Simulation summary

| Crystal | Case | Theory | Remark | Result |
|---|---|---|---|---|
| argutite (GeO2) | Ir incorporated on the Ge sublattice, lowest-energy configuration for each charge state | r2SCAN | not checked against measurements | lowest principal value of the elastic dipole (positive if it expands the crystal) (charge -1, Fermi level at the valence band top) 6.7 eV; middle principal value of the elastic dipole (positive if it expands the crystal) (charge -1, Fermi level at the valence band top) 11.9 eV; highest principal value of the elastic dipole (positive if it expands the crystal) (charge -1, Fermi level at the valence band top) 16.7 eV |
| the aqueous cleavage of the Ge-O bond of Ge(GeH3)2(OH)-OGeH3 (a cluster model of germanium's native oxide) by F⁻ | 3 further explicit waters, etchant at 1 mol/L, associative path | ωB97M-V/SMD//B3LYP-D4 | this method missed its lab check | gas-phase electronic part of the Gibbs energy barrier at 25 °C -71.6 kJ/mol; continuum solvation part of the Gibbs energy barrier at 25 °C 81.7 kJ/mol; zero-point part of the Gibbs energy barrier at 25 °C 3.1 kJ/mol; thermal enthalpy part of the Gibbs energy barrier at 25 °C -5.5 kJ/mol; entropic (-TΔS) part of the Gibbs energy barrier at 25 °C 69.3 kJ/mol |